## trigonal Sn₂Si₄C₅Ge in P3m1, ε_biax = -3% in the (0001) plane
rev-vdW-DF2 results
density of states within about 0.4 eV of the Fermi level: 0.137 states/eV per atom
energy relative to the unstrained cell: 32.67 meV/atom
mean in-plane stress, positive in tension: -13.09 GPa

## Nb₄AlC₃ MAX phase
r²SCAN results
density of states within about 0.4 eV of the Fermi level: 0.307 states/eV per atom

## trigonal In₄GeTe₇ in P-3m1
r²SCAN results
density of states within about 0.4 eV of the Fermi level: 0.324 states/eV per atom

## tetragonal Au in I4/mmm
r²SCAN results
density of states within about 0.4 eV of the Fermi level: 0.285 states/eV per atom
shear modulus (Hill average): 20.22 GPa
Young's modulus (Hill average): 58.13 GPa
elastic constant C11: 177.9 GPa
elastic constant C12: 133.3 GPa
elastic constant C13: 149.1 GPa
measured: Au (Fm-3m): shear modulus 27 GPa (polycrystal, pure, annealed); Au (fcc, Fm-3m): Young's modulus 80 GPa (298 K)

## orthorhombic ordered YPd₄Ga₀.₅Al₀.₅ in Cmmm
PBEsol results
density of states within about 0.4 eV of the Fermi level: 0.373 states/eV per atom

## cubic GeS₂ in Pa-3
LDA results
density of states within about 0.4 eV of the Fermi level: 0.434 states/eV per atom
shear modulus (Hill average): 24.57 GPa
Young's modulus (Hill average): 67.53 GPa
measured: GeS2 (amorphous): shear modulus 8.9 GPa, Young's modulus 20 GPa

## hexagonal Hf₄AlN₃ in P6₃/mmc, using the Ti₄AlN₃ cell parameters
PBEsol results
density of states within about 0.4 eV of the Fermi level: 0.195 states/eV per atom

## monoclinic ordered Hf₀.₅Ti₀.₅MoO₄ in P2/m, [001] axis strained uniaxially by +1%
r²SCAN results
density of states within about 0.4 eV of the Fermi level: 0.305 states/eV per atom
spin polarisation near the Fermi level: 99.37 %
largest spin moment on one atom: 1.051 μB
energy relative to the unstrained cell: 0.504 meV/atom
uniaxial stress, positive in tension: 1.421 GPa

## trigonal Sn₂Si₄C₃Ge₃ in P3m1, external pressure of 1 GPa
vdW-DF-cx results
density of states within about 0.4 eV of the Fermi level: 0.263 states/eV per atom

## trigonal ordered TaWSe₂.₅Te₁.₅ in P3m1
PBEsol results
remark: doubtful: the average over energy may be far from the value at the Fermi level itself, and can even change the other way
density of states within about 0.4 eV of the Fermi level: 0.430 states/eV per atom

## trigonal ordered Hf₁.₅Zr₁.₅Al₃C₅ in P-3m1
PBE results
density of states within about 0.4 eV of the Fermi level: 0.090 states/eV per atom

## orthorhombic SrLaCuO₄ in Cmmm
rSCAN results
remark: doubtful: the average over energy may be far from the value at the Fermi level itself, and can even change the other way
density of states within about 0.4 eV of the Fermi level: 0.258 states/eV per atom

## tetragonal ThNi₄Al₈ in I4/mmm
r²SCAN results
density of states within about 0.4 eV of the Fermi level: 0.362 states/eV per atom
shear modulus (Hill average): 91.12 GPa
Young's modulus (Hill average): 223.7 GPa
elastic constant C11: 295.4 GPa
elastic constant C12: 64.46 GPa
elastic constant C13: 63.07 GPa

## monoclinic WGeSi in Cm, [001] axis strained uniaxially by +0.8%
PBEsol results
density of states within about 0.4 eV of the Fermi level: 0.202 states/eV per atom
energy relative to the unstrained cell: 1.103 meV/atom
uniaxial stress, positive in tension: 3.071 GPa

## hexagonal Au₂AgIn in P-6m2, external pressure of 0.5 GPa
PBE results
density of states within about 0.4 eV of the Fermi level: 0.334 states/eV per atom

## hexagonal TiNbAlC in P-6m2, P-6m2 configuration, 33% heteroatomic pairs
PBEsol results
density of states within about 0.4 eV of the Fermi level: 0.342 states/eV per atom
energy relative to the P-3m1 order: -22.99 meV/atom